DFT results

When B2NP (Pmn21) (at 6 GPa) is calculated with HSE06, the calculated band gap is 1.2 eV.

When cubic CuMn3 (#221) (in the unit cell of Mn3Pt) is calculated with r2SCAN, the density of states within about 0.2 eV of the Fermi level is 0.752 states/eV per atom, the mean Fermi velocity is 2.985 10⁵ m/s, the spin polarisation near the Fermi level is -63.38 % and the largest spin moment on one atom is 3.617 μB.

When orthorhombic MoTa7 (#65) is calculated with TM, the density of states within about 0.2 eV of the Fermi level is 1.182 states/eV per atom.

When monoclinic Al3Zn (#12) is calculated with HSE12s+SOC, the volume is 16 Å³/atom.